Calculated properties

r²SCAN+rVV10 run on amorphous SiO2 of ordinary density, built by bond switching, reaction Si-O + HF → Si-F + H-O of one molecule with one Si-O bond, at one 1.63 Å bond picked as typical, with the attacked Si bonded to 4 O, and the leaving O to 2 Si at an angle of 130° to the bond (remark: barely checked against measurements; the glass is a bond-switching model; probably about 0.2 eV too low, to judge by coupled cluster on molecules) finished: energy of the activated complex relative to the free gas and the bare glass = 1.01 eV, E_act with respect to the molecule's most favorable state next to the bond = 1.53 eV
harmonic transition-state theory on r²SCAN+rVV10//rev-vdW-DF2 run on reaction Ru(tmm)(CO)3* → Ru(CH2C(CH)CH2)(CO)3* + H* on Al-terminated RuAl(100), tmm: trimethylenemethane (remark: the same calculation in rev-vdW-DF2 missed its lab check on barriers) finished: log10 of the rate constant of the forward reaction in s⁻¹ at 200 °C = 0.5, log10 of the rate constant of the forward reaction in s⁻¹ at 300 °C = 2.6, log10 of the rate constant of the forward reaction in s⁻¹ at 400 °C = 4.2, log10(k_rev/s⁻¹) at 300 °C, per site at unit coverages = -8.1, log10 of the fraction of gas-phase collisions with the surface that lead to reaction at 300 °C = -2.0
r2SCAN meta-GGA run on Y-doped m-HfO2 (P21/c), 6.25 cat% Y, with 1.56% compensating O vacancies, clamped to the polar phase's (001) plane at 0% biaxial strain, in its own lowest orientation, one quasi-random Hf30Y2O63 cell (remark: not checked against measurements) finished: computed electronic band gap (counting any defect levels) = 4.12 eV
r²SCAN+rVV10 run on pristine Cu(111), reaction SiH2I2 → SiHI2* + H* at a full inhibitor layer of aniline (bound by aniline → C6H6N* + ½ H2; 5.4 per nm²), less one molecule per cell,, 1.48 nm² cell finished: Bader net atomic charge of the reacting Cu at the saddle point = -0.06 e, Bader net atomic charge of the reacting Si at the saddle point = 1.31 e, Bader net atomic charge of the reacting H at the saddle point = -0.23 e
r2SCAN meta-GGA run on In-Ga-Zn oxide (amorphous, 2:1:2 metal atomic ratio), O atom (bonded to 1 In and 2 Ga; 3.03 Å from the defect) at interstitial H (charge -1; as H on metal; nearest metals Ga at 1.6 Å, Ga at 2.1 Å, Zn at 2.9 Å, Ga at 3.2 Å and Ga at 3.2 Å) (remark: not checked against measurements; a learned potential made the glass; usually not the lowest form at this charge; without the cell's charged background, about 0.2 eV higher per unit of positive charge; with the core hole its sign may differ) finished: initial-state O 1s core-level binding energy shift relative to the O average in the defect-free film = -0.24 eV, O 1s BE shift (initial state only, same atom, defective minus pristine) = 0.02 eV
r²SCAN+rVV10//rev-vdW-DF2 run on the reaction NHNH* → NHN* + H* on Ru(0001) (remark: not checked against measurements) finished: energy of reaction with all species adsorbed separately = -0.22 eV
DD-PBE0 on HSE06 geometries run on IGZO in P2/m, chromium substitutional on gallium, Ga and Zn ordered in rows, charge 0, spin 3/2, about Cs symmetry, nucleus: In with 6 O at 2.16 to 2.25 Å, 3.67 Å from the atom with the most spin (remark: the isotropic part lacks core polarization) finished: Fermi contact hyperfine parameter a of ¹¹⁵In = 11.1 MHz, ¹¹⁵In dipolar hyperfine coupling T (A∥ = A_iso + 2T) = 0.78 MHz
RPBE ΔSCF on r²SCAN+rVV10 geometries run on adsorbate-free (111) surface of CoSi2 with Si/Co/Si as its top three atomic layers, Cl atom (bonded to Ta; Cl-Ta 2.28 Å; one of 2 alike) of intact adsorbed TaCl5, coverage 0.91 per nm² (remark: its lab check passed, but had no case like this; at best metastable, as a reacted form is lower) finished: Cl 2p3/2 core-electron binding energy (CEBE) from EF on a scale anchored to one measured line = 198.48 eV
RPBE run on interfacial Mo in the Rh(111)/SiO2(0001) coincidence interface (crystalline SiO2, α-quartz structure, O-terminated), one solute atom per 0.81 nm², matched at 13:4 surface cells, rotated by 13.9°, SiO2 strained by -1.5% and -1.5% (remark: the same calculation in r2SCAN missed its lab check; an idealized interface, with no sites tried inside the SiO2; the fracture surfaces are metastable; the bare oxygen-rich face may have a lower form) finished: Rice-Wang embrittlement energy per solute atom, signed negative for embrittlers and positive for cohesion enhancers, solute ending up on the Rh fracture surface = 0.86 eV
B3LYP-D4/C-PCM run on the intermediate in the aqueous oxidation of the Si-C bond of Si(OSiH3)3-CH3 (a cluster model of a low-k organosilicate) by H2SO5, 3 further explicit waters, etchant at 1 mol/L, its parts already together, multistep oxidation; at this point: adduct finished: distance between the central Si and the leaving C = 1.862 Å
HSE06 hybrid DFT run on F on O's site in amorphous In-Ga-Zn oxide (In:Ga:Zn = 2:3:1), at an O site originally bonded to Ga at 1.87 Å, In at 2.12 Å, In at 2.14 Å (remark: a learned potential made the glass; not checked against measurements; one site in one model) finished: energy change on filling the oxygen vacancy from ½F2 (charge 0 before and +1 after, Fermi level at the conduction band edge, negative if favourable) = -4.14 eV, energy change on filling the oxygen vacancy from ½F2 (charge +2 before and +1 after, Fermi level at the conduction band edge, negative if favourable) = -4.38 eV
r²SCAN+rVV10 run on a free-standing (100) film of 10 cation layers cut from α-PbO2-type (Pbcn) TiO2, indexed on a 4.5 × 5.5 × 4.9 Å cell, bare (remark: not checked against measurements) finished: d_1,2 (cation layers numbered from the surface, mean of both surfaces) = 2.239 Å, d_2,3 (cation layers numbered from the surface, mean of both surfaces) = 2.258 Å, d_3,4 (cation layers numbered from the surface, mean of both surfaces) = 2.264 Å, d_4,5 (cation layers numbered from the surface, mean of both surfaces) = 2.266 Å, d_5,6 (cation layers numbered from the surface, mean of both surfaces) = 2.266 Å
HSE06 (relaxed in HSE06) + transition-state theory with r²SCAN prefactors run on an O vacancy in amorphous In-Zn oxide (In:Zn = 1:1), mean over samples (remark: a learned potential made the glass; not checked against measurements) finished: log10 of the defect diffusion coefficient in cm²/s for charge state +2 at 100 °C = -18.3, log10 of the defect diffusion coefficient in cm²/s for charge state +2 at 200 °C = -14.9, log10 of the defect diffusion coefficient in cm²/s for charge state +2 at 300 °C = -12.6, log10 of the defect diffusion coefficient in cm²/s for charge state +2 at 400 °C = -11.1
r2SCAN meta-GGA run on NbIr in P4/mmm, r2SCAN structure (remark: the lattice has imaginary phonons at 295 K in one or more functionals) finished: mean Fermi velocity vF = 7.50 ×10⁵ m/s
ωB97M-V/SMD//B3LYP-D4 run on the aqueous cleavage of the Al-O bond of Al(OH)2(H2O)-OSi(OH)3 (a cluster model of a silicate of Al) by H3PO4, 3 further explicit waters, etchant at 1 mol/L, a path on which the metal first binds the new group (remark: this method missed its lab check; the change with temperature is unreliable; the metal has fewer neighbors than in many solids, so may react far more easily than its film; the metal may hold too few waters; ωB97M-V's barriers on metals are below measured ones; forms with a further bridge, which can be much lower, were left out) finished: Δ‡G at 80 °C (greatest increase from the reactants or any preceding local minimum) = 42.9 kJ/mol, log10 of the per-bond transition state theory rate in s⁻¹ at 80 °C in 1 M etchant = 6.5, Δ‡G at 160 °C (greatest increase from the reactants or any preceding local minimum) = 44.7 kJ/mol, log10 of the per-bond transition state theory rate in s⁻¹ at 160 °C in 1 M etchant = 7.6
r²SCAN+rVV10 run on single Ir adatom at an A-type step on Ir(111) with Ni in every other edge site (remark: this method missed its lab check on barriers; the adatom is metastable, as it's lower once it enters or rearranges the surface; the slab's magnetism may be an artefact; the added element's arrangement is assumed) finished: hopping activation energy on the upper side of the step, on the terrace = 0.472 eV, diffusion barrier for hopping along the lower step edge = 1.404 eV, E_hop for descent over the step (from the upper edge) = 0.704 eV, ES barrier for descent by hopping, E_saddle(step) − E_saddle(terrace) = 0.200 eV, step-down diffusion barrier via atomic exchange, relative to the upper-edge site = 0.032 eV, EES (exchange), descent saddle relative to terrace saddle = -0.471 eV
transition-state theory on PBEsol run on a single Cu adatom on one layer of pseudomorphic Cu on Rh(111) (remark: not checked against measurements; the added element's arrangement is assumed) finished: jump rate per path along the easiest diffusion direction at 25 °C = 8e+10 s⁻¹
HSE06 hybrid DFT run on silicon, copper in an interstitial position neighboring zinc at a substitutional site, charge +1, spin 1, about C3v symmetry, nucleus: Si with 4 Si at 2.35 to 2.38 Å and 1 Cu at 2.55 Å, 2.35 Å from the atom with the most spin, mean of 3 alike (remark: the ground state is unsure; probably depends on the cell's size; the isotropic part lacks core polarization) finished: ²⁹Si HFC Axx (principal value of smallest magnitude) = 3.43 MHz, intermediate-magnitude principal value of the ²⁹Si hyperfine tensor = 6.11 MHz, ²⁹Si A-tensor eigenvalue of greatest magnitude = 6.78 MHz
r²SCAN+rVV10 run on a shorted capacitor of polar (Pca21) Hf0.5Zr0.5O2 (001) between Mo(110) electrodes, 8 cation planes thick, ordered alloy, bcc Mo strained to fit the film, abrupt single-domain model, polarization counted from cubic fluorite, with 1/6 O added for each outermost cation at its top interface, at the bottom electrode (remark: this method missed its lab check; includes any change in the interface's bonding) finished: n-type Schottky barrier for P away from the electrode relative to P toward it = 0.11 eV, change in electron Schottky barrier height on polarization reversal, scaled to a thick film (P away from minus toward the electrode) = 0.11 eV, screening length λ_eff = 0.009 Å
RPBE//rev-vdW-DF2 run on AlH(CH2CHCH2) on the Al/Ir-terminated (110) surface of IrAl (remark: the same calculation in rev-vdW-DF2 missed its lab check) finished: formation energy with Al(s), CH4(g) and H2(g) as reference states = 2.07 eV
HSE06 on r²SCAN geometries run on amorphous In-Ga-O with In:Ga = 1:2, Ga atom (bonded to 5 O; 3.74 Å from the defect) at interstitial H (charge -1; as H on metal; nearest metals In at 1.9 Å, In at 1.9 Å, Ga at 2.7 Å, Ga at 2.8 Å and Ga at 3.3 Å) (remark: such values missed their lab check; a learned potential made the glass; usually not the lowest form at this charge) finished: ⁷¹Ga quadrupole coupling C_Q (eQV_zz/h) = -10.7 MHz
rev-vdW-DF2 on r²SCAN+rVV10 geometries run on phosphosilicate glass with one P to eight Si (modelled as Si32P4O74), one He atom (remark: not checked against measurements; the glass is a bond-switching model) finished: median activation energy of permeability for 5 model cells (peak of the lowest-barrier path across the glass, gas-phase reference) = 0.26 eV, median percolation barrier for diffusion through 5 glass cells, each measured from its deepest site = 0.31 eV
transition-state theory on rev-vdW-DF2//r²SCAN+rVV10 run on pristine Mo(110), HfCl4 adsorbed on a full inhibitor layer of trimethoxy(propyl)silane (bound by Si(nPr)(OMe)3 → SiC5H13O2* + CH2O* + ½ H2; 2.0 per nm²), less one molecule per cell,, 1.54 nm² cell (remark: not checked against measurements; it binds more strongly between the inhibitors; with estimated vibrations) finished: Arrhenius activation energy of molecular desorption at 250 °C = 2.29 eV, log10 k_des (k_des in s⁻¹) for desorption of the intact molecule at 150 °C = -10.1, log10 k_des (k_des in s⁻¹) for desorption of the intact molecule at 250 °C = -4.9, log10 k_des (k_des in s⁻¹) for desorption of the intact molecule at 350 °C = -1.4
r²SCAN+rVV10 run on a free-standing (001) film of 6 cation layers cut from polar orthorhombic (Pca21) ZrO2, polar axis c, with 1 × (O added as a peroxide) on each face per 27 Å² cell, faces named by its polarization as cut (remark: not checked against measurements; the film left that phase as it relaxed, and what it became depends on the search) finished: mean cation–O bond length for 2-coordinate O on the negatively polarized surface = 2.01 Å, average net Bader charge of O with 2 cation neighbors at the P− surface = -1.21 e, mean cation–O bond length for 3-coordinate O on the negatively polarized surface = 2.07 Å, average net Bader charge of O with 3 cation neighbors at the P− surface = -1.28 e, mean cation–O bond length for 4-coordinate O on the negatively polarized surface = 2.24 Å, average net Bader charge of O with 4 cation neighbors at the P− surface = -1.36 e